When solid C15H30N3S6Sb (SMILES CCN(CC)C(=S)[S][Sb]([S]C(=S)N(CC)CC)[S]C(=S)N(CC)CC) (crystalline molecular solid, P21/c, 4 formula units per primitive unit cell, crystallographic disorder removed in the model) is calculated with rev-vdW-DF2, the volumetric mass density is 1.583 g/cm³ and the unique-axis length is 13.317 Å.
When Hf0.5Zr0.5O2 (monoclinic, P21/c) (lattice-matched to the polar phase's (101) plane under +3% biaxial strain, own minimum-energy orientation, cation disorder from a single Hf16Zr16O64 SQS) is calculated with r2SCAN+rVV10, the mass per unit volume is 8.342 g/cm³ and the effective polar phonon frequency is 354 cm⁻¹.
We ran r2SCAN+rVV10 on m-ZrO2 (P21/c) with Si on 6.25% of cation sites, layered dopant ordering in contiguous cation planes normal to the polar-phase c axis (σ = 0, Zr30Si2O64 supercell) (remark: the monoclinic phase is strongly distorted) and found that its mass per unit volume is 5.653 g/cm³ and its effective polar phonon frequency is 353 cm⁻¹.
We ran rev-vdW-DF2 on solid Ti(C9H7)(NMe2)Cl2 (C9H7 has SMILES c1cc[c-]2cccc2c1) (molecular crystal, space group P212121, 4 formula units per primitive cell) and found that its volumetric mass density is 1.558 g/cm³, its minimum cell length is 7.463 Å, its second largest of the lattice parameters a, b and c is 11.969 Å and its largest lattice constant is 13.269 Å.
When wurtzite AlN with Zr on 6.25% of the cation sites and compensating vacancies on 2.08% of the cation sites ((0001) film at 0% biaxial strain, one quasi-random Al44Zr3N48 cell) is calculated with r2SCAN+rVV10, the mass per unit volume is 3.467 g/cm³, the effective polar phonon frequency for E ⊥ c is 653 cm⁻¹ and the effective IR-active phonon frequency for E ∥ c is 521 cm⁻¹.
We ran RPBE on rescaled r2SCAN cells on Ni50Zr50 (amorphous) (spin-restricted) (remark: not checked against measurements; a learned potential made the glass) and found that its specific mass is 7.22 g/cm³.
When Al/Nb co-substituted HfO2 (monoclinic, P21/c) with cation fractions of 6.25% and 6.25%, respectively (lattice-matched to the polar phase's (001) plane under 0% biaxial strain, own minimum-energy orientation, cation disorder from a single Hf28Al2Nb2O64 SQS) is calculated with r2SCAN+rVV10, the mass per unit volume is 9.659 g/cm³ and the effective polar phonon frequency is 338 cm⁻¹.
When RhAl (amorphous) (melt-quench model) is calculated with DFT-PBEsol (remark: a learned potential made the glass), the gravimetric density is 7.69 g/cm³ and the volume change from the Pm-3m crystal with as many atoms (uncertain by 0.5 points or more) is 7.0 %.
We ran DFT-PBEsol on randomly placed Si atoms on Ir sites in IrSi (Pnma) (3.0 per 100 lattice sites, or 6% of the Ir sites) (remark: a cell changed shape, which a film might not allow) and found that its mass per unit volume is 12.3 g/cm³ and its volume dilatation referred to a perfect lattice of as many sites (uncertain by no less than 0.5 percentage points) is 1.4 %.
When W2N (amorphous) (spin-restricted) is calculated with DFT-r2SCAN (remark: not checked against measurements; a learned potential made the glass), the specific mass is 16.05 g/cm³ and the density of states at the Fermi level is 0.44 states/(eV atom).
We ran rev-vdW-DF2 on solid C8H12Ge (SMILES C=[CH][Ge]([CH]=C)([CH]=C)[CH]=C) (molecular crystal, space group Pbca, 8 formula units per primitive cell, hypothetical packing copied from the Si analogue) and found that its volumetric mass density is 1.350 g/cm³, its minimum cell length is 9.125 Å, its second largest of the lattice parameters a, b and c is 9.736 Å and its largest lattice constant is 20.030 Å.
We ran rev-vdW-DF2 on IrF6 (solid) (molecular crystal, space group Pnma, Z = 4) and found that its volumetric mass density is 4.980 g/cm³, its minimum cell length is 5.013 Å, its second largest of the lattice parameters a, b and c is 8.624 Å, its largest lattice constant is 9.449 Å and its lowest Γ-point optical phonon wavenumber is 25 cm⁻¹.
We ran DFT-PBEsol on randomly placed Al atoms on Zr sites in ZrN (Fm-3m) (5.8 per 100 lattice sites, or 12% of the Zr sites) and found that its mass per unit volume is 7.07 g/cm³ and its volume dilatation referred to a perfect lattice of as many sites (uncertain by no less than 0.5 percentage points) is -2.7 %.
We ran r2SCAN+rVV10 on wurtzite Zn0.67Mg0.33O with Se on 8.33% of the anion sites (stress-free, one quasi-random Zn32Mg16O44Se4 cell) and found that its mass per unit volume is 4.890 g/cm³, its effective polar phonon frequency for E ⊥ c is 416 cm⁻¹ and its effective IR-active phonon frequency for E ∥ c is 381 cm⁻¹.
When polar orthorhombic (Pca21) Hf0.5Zr0.5O2 with Zn on 6.25% of the cation sites and compensating vacancies on 3.12% of the O sites (stress-free, one quasi-random Hf15Zr15Zn2O62 cell) is calculated with r2SCAN+rVV10, the mass per unit volume is 8.014 g/cm³ and the effective polar phonon frequency is 298 cm⁻¹.
We ran r2SCAN+rVV10 on monoclinic (P21/c) HfO2 with Sc on 9.38% of the cation sites and P on 9.38% of the cation sites (stress-free, one quasi-random Hf26Sc3P3O64 cell) and found that its mass per unit volume is 8.970 g/cm³ and its effective polar phonon frequency is 351 cm⁻¹.
When Pca2₁ ZrO2 with Gd on 12.5% and Ta on 12.5% of the cation sites (no applied stress, one SQS realization with cell contents Zr24Gd4Ta4O64) is calculated with r2SCAN+rVV10, the mass per unit volume is 6.894 g/cm³ and the effective polar phonon frequency is 288 cm⁻¹.
We ran r2SCAN+rVV10 on P42/nmc tetragonal ZrO2, Ba on 9.38% of cation sites, compensating O vacancies on 4.69% of O sites (no applied stress, one SQS realization with cell contents Zr29Ba3O61) (remark: the tetragonal cell is distorted, and is tetragonal only on average) and found that its mass per unit volume is 6.023 g/cm³ and its effective polar phonon frequency is 262 cm⁻¹.
We ran r2SCAN+rVV10 on the polar Pca2₁ phase of HfO2 with 12.5 cat.% Nb and N on 6.25% of anion sites (no applied stress, one SQS realization with cell contents Hf28Nb4O60N4) and found that its mass per unit volume is 10.070 g/cm³ and its effective polar phonon frequency is 312 cm⁻¹.
When anti-site disordering in Pd2Si (P-62m, no. 189) (long-range order parameter S = 0.50, with 1 fully ordered and 0 fully disordered) is calculated with DFT-PBEsol (remark: the lattice partly rebuilt itself on relaxing; a cell changed shape, which a film might not allow), the mass per unit volume is 9.23 g/cm³ and the volume dilatation referred to a perfect lattice of as many sites (uncertain by no less than 0.5 percentage points) is 4.1 %.
When Mg-doped monoclinic HfO2 (P21/c) with Mg on 3.12% of cation sites and charge-compensating vacancies on 1.56% of O sites (lattice-matched to the polar phase's (001) plane under +3% biaxial strain, own minimum-energy orientation, cation disorder from a single Hf31MgO63 SQS) is calculated with r2SCAN+rVV10, the mass per unit volume is 9.800 g/cm³ and the effective polar phonon frequency is 336 cm⁻¹.
When wz-AlN:Mg,Hf with 8.33% Mg and 8.33% Hf as percentages of all cation sites ((0001) film, εxx = εyy = +1%, single SQS cell (Al40Mg4Hf4N48)) is calculated with r2SCAN+rVV10, the mass per unit volume is 4.025 g/cm³, the effective polar phonon frequency for E ⊥ c is 630 cm⁻¹ and the effective IR-active phonon frequency for E ∥ c is 537 cm⁻¹.
When P42/nmc tetragonal ZrO2, Gd on 12.5% of cation sites, compensating O vacancies on 3.12% of O sites (no applied stress, one SQS realization with cell contents Zr28Gd4O62) is calculated with r2SCAN+rVV10, the mass per unit volume is 6.349 g/cm³.
We ran r2SCAN+rVV10 on wurtzite AlN with La on 16.7% of the cation sites ((0001) film at -3% biaxial strain, one quasi-random Al40La8N48 cell) and found that its mass per unit volume is 4.357 g/cm³, its effective polar phonon frequency for E ⊥ c is 546 cm⁻¹ and its effective IR-active phonon frequency for E ∥ c is 498 cm⁻¹.